DFT results

Crystal & Case & Theory & Remark & Conduction band minimum below the vacuum level [eV] \\
\hline
Ni$_{2}$PtF$_{8}$ & thin (001)-oriented layer, slab thickness of about 8 Å, surface indexed in the ordered cell & r2SCAN & not the ground state & 5.54 \\